- amorphous form of InGaZnO4, Zn atom (bonded to 4 O; to 5 O without the defect; 3.55 Å from the defect) at an O vacancy (charge +2; the missing O was bonded to 1 In, 1 Ga and 1 Zn; nearest metals In at 1.7 Å, Zn at 2.1 Å, Zn at 3.0 Å, Ga at 3.1 Å and Ga at 3.4 Å): LAK on r²SCAN geometries (remark: such values missed their lab check; a learned potential made the glass; includes a lasting rearrangement of the glass) QCC C_Q for Zn-67 -24.7 MHz
- an isolated pair of neutral I and Bi atoms, lowest electronic state found, the interaction energy over the bare nuclei's repulsion: scalar-relativistic r²SCAN (remark: not checked against measurements) screening function Φ(R = 0.4 Å) 0.0589, screening function Φ(R = 0.45 Å) 0.0467, screening function Φ(R = 0.5 Å) 0.0378, screening function Φ(R = 0.6 Å) 0.0256, screening function Φ(R = 0.7 Å) 0.0175, screening function Φ(R = 0.8 Å) 0.0123
- amorphous HfO2 with 6.7 OH per nm², reaction AlMe2(OiPr) → AlMe(OiPr)* + Me* (AlMe2(OiPr) = isopropoxodimethylaluminium), 1.19 nm² cell: r²SCAN+rVV10 (remark: this method missed its lab check on barriers; includes a rearrangement of the surface; one patch of a glass that a learned potential made) reaction barrier from the adsorbed state 0.77 eV
- missing O atom near the interface of amorphous HfO2 with amorphous InGaZn4O7, 1.0 Å into the amorphous HfO2 from interface 1, total charge 0, reaction: the O vacancy + H2 → 2 H on its cations: r²SCAN+rVV10 (remark: one path at one site in one model; not checked against measurements) ΔE‡ (forward) 0.07 eV, reverse barrier 1.54 eV, reaction energy ΔE_r (E_FS − E_IS) -1.47 eV
- unsupported (110) nanosheet comprising 6 cationic layers of t-Hf0.5Zr0.5O2 (P42/nmc), indexed on a 3.6 × 3.6 × 5.2 Å cell, Hf and Zr in alternate planes, at +1.5% biaxial strain, bare, held to its symmetry: r²SCAN on r²SCAN+rVV10 geometries (remark: not checked against measurements) energy of the equally strained parent crystal relative to the unstrained bulk monoclinic (P21/c) phase 125.6 meV per cation
- silicon dangling bond with three oxygen back bonds near the interface between SiO2 and Si(001) (model 4), 3.3 Å into the amorphous SiO2 from interface 1, total charge 0, reaction: Si• + H2 → Si-H + H: hybrid DFT (HSE06) (remark: one path at one site in one model; the products have a lower arrangement; this method missed its lab check) final-state energy relative to the isolated neutral dangling bond and gas-phase H2 0.39 eV
- gaseous InFI, name: fluoroiodoindium: ωB97M-V//ωB97X-D3(BJ) (remark: not checked against measurements) vertical ionisation energy (VIE) 8.84 eV, adiabatic ionization potential 8.03 eV, electron affinity (adiabatic) 3.24 eV
- interstitial N in a stack of amorphous Al2O3 between Mo(110) electrodes with 6.2 more O per nm², 1.3 Å from the electrode's outer plane at interface 1, 8.9×10¹³ per cm²: DFT (r2SCAN) (remark: one site in one model; the defect moves or rebonds away from this site; only its sign was checked against measurements) electron barrier shift (positive for an increase in effective work function) 0.36 eV
- CH3CH2CH3 on the (211) surface of rhodium: rev-vdW-DF2 adsorption zero-point energy difference, adsorbed minus free state -0.02 eV, q_ads (Bader) 0.06 e, change in work function due to adsorption of one adsorbate per 1.07 nm² -0.79 eV, highest unscaled harmonic adsorbate frequency ω_max 3002 cm⁻¹
- gaseous Si(O)H2⁻, doublet, anion of: dihydridooxosilicon: ωB97X-D3(BJ) zero-point vibrational energy 0.455 eV
- adlayer of EtCp on Ir(211), slab cell with a surface area of 1.09 nm²: rev-vdW-DF2 electron work function at a surface coverage of 0.9 nm⁻² 4.61 eV, adsorbate Bader charge, averaged over the adlayer, at 0.9 adsorbates/nm² -0.12 e, electron work function at a surface coverage of 1.8 nm⁻² 3.91 eV, adsorbate Bader charge, averaged over the adlayer, at 1.8 adsorbates/nm² -0.20 e, electron work function at a surface coverage of 2.7 nm⁻² 3.68 eV, adsorbate Bader charge, averaged over the adlayer, at 2.7 adsorbates/nm² -0.22 e
- Mo(CH3)Cl3(a) → MoCl3(a) + CH3(a) on the molybdenum (110) surface: r²SCAN+rVV10//rev-vdW-DF2 (remark: this method puts whole depositions too far uphill; a bond is so stretched that an adsorbate may be little more than its pieces) reaction energy for separately adsorbed reactants and products 0.16 eV
- isolated Ir adatom at the B-type step (triangular microfacet) on Co(0001): RPBE (remark: the adatom is metastable, as it's lower once it enters or rearranges the surface) step attachment energy at the ascending step edge, relative to the terrace (negative if bound to the step) -0.834 eV
- cyclopentadiene dehydrogenation (CpH* → (Cp)* + H*) on Ru(0001): rev-vdW-DF2 (remark: this method missed its lab check) activation energy from the adsorbed reactant 0.27 eV, transition-state energy relative to the gas-phase reactant -2.10 eV
- gaseous tris(dimethylamido)indium (In(NMe2)3), C atom (bonded to 3 H and N; one of 6 alike), isolated molecule: r²SCAN ΔSCF on r²SCAN+rVV10 geometries (remark: its lab check passed, but lacked some of these elements) C 1s BE (vs. E_vac, one-point calibration to experiment) 290.94 eV, C 1s core-level shift with respect to C bound to 4 H atoms in gaseous CH4 0.10 eV, C 1s initial-state shift vs. C bound to 4 H in CH4(g) 0.95 eV, final-state relaxation contribution to the C 1s chemical shift from carbon bonded to 4 hydrogen atoms in the free CH4 molecule -0.85 eV
- zinc blende SiC, B_{Si}, 3C polytype, charge 0, spin 1/2, about C3v symmetry, nucleus: C with 4 Si at 1.89 to 1.90 Å, 2.96 Å from the atom with the most spin, mean of 3 alike: hybrid DFT (HSE06) A_iso(¹³C) 14.2 MHz, b(¹³C) (where A∥ = a + 2b) 4.83 MHz, Voronoi spin population of the atom 0.043 electrons, net s-electron spin within the atom's projector augmented-wave sphere 0.003 electrons, PAW-sphere p spin population of the atom 0.025 electrons
- H-terminated Si(001)-(2×1) under −1.5% in-plane strain, reaction Ge2H6(g) + H* → GeH3* + GeH4(g) (exchange with a surface group; the molecule's Ge atom gives one of its own H atoms to the leaving group, and takes the surface's) at a surface Si atom, in-plane supercell area 2.29 nm²: transition-state theory on RPBE//r²SCAN+rVV10 (remark: not checked against measurements) log10 of the number of barrier crossings per second per free site from the gas at 1 Torr, 400 °C -11.1, log10 of the number of barrier crossings per second per free site from the gas at 1 Torr, 600 °C -7.9, log10 of the number of barrier crossings per second per free site from the gas at 1 Torr, 800 °C -5.8, log10 of the number of barrier crossings per second per free site from the gas at 1 Torr, 1000 °C -4.4
- amorphous oxide with a metal composition of In:Ga:Zn = 5:1:6, O atom (bonded to 3 Zn; 3.35 Å from the defect) at interstitial H (charge -1; as a hydroxyl; nearest metals Zn at 2.3 Å, Zn at 2.4 Å, Zn at 2.8 Å, Zn at 2.8 Å and In at 2.8 Å): HSE06 on r²SCAN geometries (remark: such values missed their lab check; a learned potential made the glass; it may ionize in a larger cell; metals trap two of the electrons, and in HSE06 such forms are almost never as stable as charge +1; includes a lasting rearrangement of the glass) C_Q (e²qQ/h) of ¹⁷O 4.21 MHz
- polar dissociation of an isolated IrO2I molecule to IrO2⁻ and I⁺ by electron impact: PBE0-D3(BJ)//ωB97X-D3(BJ) (remark: not checked against measurements; includes a large, rough spin-orbit shift) 0 K thermochemical limit for the reaction 9.53 eV
- unsupported 4-cation-layer (101) slab cleaved from ferroelectric o-ZrO2 (Pca21), bulk polarization along c, pristine surfaces: r²SCAN+rVV10 (remark: not checked against measurements; the k-mesh can miss a band edge) electron affinity from the bulk CBM at the positive polar surface 1.46 eV, E_ea relative to the bulk conduction-band edge (negatively polarised face) 2.43 eV
- crystalline SbF3, molecular crystal, space group Ama2, 2 formula units per primitive cell: r²SCAN+rVV10//rev-vdW-DF2 (remark: the same calculation in rev-vdW-DF2 missed its lab check on differences between like compounds; melting and decomposition are ignored; the crystal's bond lengths may be wrong, to judge by measurements) log10 vapour pressure (Pa) at 25 °C -6.9, log10 vapour pressure (Pa) at 150 °C -0.7, log10 vapour pressure (Pa) at 200 °C 0.9, log10 vapour pressure (Pa) at 250 °C 2.1, T_sub at a vapor pressure of 1 Torr 523 K
- amorphous oxide with a metal composition of In:Ga:Zn = 2:1:1, O atom (bonded to 4 In; 3.71 Å from the defect) at interstitial H (charge +1; as a hydroxyl; nearest metals In at 2.6 Å, In at 2.8 Å, In at 2.8 Å, In at 3.0 Å and Ga at 3.1 Å): DFT (r2SCAN) (remark: not checked against measurements; a learned potential made the glass; without the cell's charged background, about 0.2 eV higher per unit of positive charge; with the core hole its sign may differ) initial-state O 1s core-level shift (CLS) from the mean O binding energy in the defect-free film 0.06 eV, initial-state oxygen 1s core-electron binding energy minus that of the same atom without the defect 0.04 eV
- RhAl (Pm-3m), C substituting for Al in an off-center position: DFT (r2SCAN) (remark: not checked against measurements; it's magnetic in only some functionals) formation energy above that of the most favorable C site, at the Rh-rich extreme where the formation energy of a native defect falls to zero 0.00 eV, formation energy above that of the most favorable C site, at the Al-rich extreme where the formation energy of a native defect falls to zero 2.12 eV, ΔE_f relative to the most stable C site (midpoint chemical potentials) 0.49 eV
- fourth transition state in the aqueous cleavage of the Ge-Ge bond of Ge(OH)2-Ge on an edge of a ten-atom cage cut from germanium and capped with H, as on a (100) face (a cluster model of germanium) by HF, 3 further explicit waters, etchant at 1 mol/L, associative path; at this point: H transfer: B3LYP-D4/C-PCM Ge-Ge bond distance (bond to the leaving group) 4.249 angstrom, imaginary frequency (absolute value) 758 cm⁻¹
- 2H-WS2 (P63/mmc), Cl on S's site next to a vacancy of S, 2H polytype, at the measured lattice, charge +1: DFT (r2SCAN) (remark: such values missed their lab check, which had only other elements) initial-state W 4f BE shift vs. the perfect crystal (avg. of 2 atoms, 1.7 Å from defect center) 0.72 eV, initial-state W 4f core-level shift ΔE_B with respect to the perfect crystal for the atom at 1.8 Å from the defect centre 0.72 eV, initial-state S 2p BE shift vs. the perfect crystal (avg. of 12 atoms, 3.5 Å from defect center) 0.54 eV
- Hf-doped InGaZnO4 (R3m, 6.25% of In sites, 7.7×10²⁰ cm⁻³), crystal with Ga and Zn in separate layers, periodic array of neutral dopants, at the undoped r2SCAN lattice, site symmetry 3m, no spin-orbit coupling: DFT (r2SCAN) (remark: not checked against measurements; another form is close in energy, and other methods may prefer it) mean energy E_d − E_v of the Hf-derived d level within the conduction band 5.06 eV, Hf d-band minimum in the conduction band (relative to E_V) 4.80 eV, upper edge of the Hf d level in the conduction band relative to the VBM 5.64 eV, Hf d-level occupancy (level in the CB) 0.0 %, dopant (Hf) contribution to the Hf d level within the conduction band (CB) 39 %
- O vacancy near the SiO2/Si0.75Ge0.25(001) interface, with Si0.75Ge0.25 strained to Si, 2.0 Å into the amorphous SiO2 from interface 1, total charge 0, reaction: Si-Si + H2 → Si-H + H-Si: HISS (remark: one path at one site in one model; may include a change elsewhere in the stack; not checked against measurements) reverse barrier 2.78 eV
- formation of NH2* and OH* from NH3* and O* on the (001) facet of β-Mo2N terminated by both molybdenum and nitrogen: optB88-vdW//rev-vdW-DF2 (remark: not checked against measurements; the program warned about an electronic state) reaction energy for separately adsorbed reactants and products 0.12 eV
- HI adsorbed on bare Cu(111), coverage 1.14 per nm², intact: r²SCAN+rVV10 (remark: at best metastable, as a reacted form is lower in r2SCAN+rVV10) shortest bond from adsorbate I to surface Cu 2.73 angstrom, largest change in iodine-hydrogen bond length on adsorption 0.019 angstrom
- InAs (F-43m) with S on 3.12% of the As sites (5.6×10²⁰ cm⁻³), periodic array of neutral dopants, at the undoped r2SCAN+rVV10 lattice, no spin-orbit coupling: HSE06 on r²SCAN geometries (remark: not checked against measurements) doping-induced valence band edge shift (aligned at the host cores) -0.076 eV, unfolded spectral weight of the valence band maximum 97 %, S contribution to the valence band maximum 1.1 %, E_C(doped) − E_C(undoped) with the host cores aligned -0.132 eV, CBM spectral weight 98 %, fraction of the conduction band edge state on sulfur 1.5 %
- the gas-phase dissociation SiHCl2Br → SiHClBr + Cl: CCSD(T)//ωB97X-D3(BJ) (remark: not checked against measurements) dissociation energy at 0 K 4.67 eV
- gaseous Hf(NMe2)(OEt), name: (dimethylamido)(ethoxo)hafnium: PBE0-D3(BJ)//ωB97X-D3(BJ) (remark: not checked against measurements; more diffuse functions might bind the anion more) electron affinity (adiabatic) 0.17 eV, vertical photodetachment energy of the anion 0.35 eV